DFT results

PBEsol+DMFT at 600 K, paramagnetic gives Li₂S₂Ti (space group #164) (double counting: following, kelvin: 600) a paramagnetic bandgap Eg calculated with DMFT of 0.3 eV, a maximum persistent local magnetic moment along one axis in the paramagnetic state (DMFT) of 1.9 μ_B and a highest DMFT-calculated instantaneous local moment along the quantization axis of 2.08 μ_B.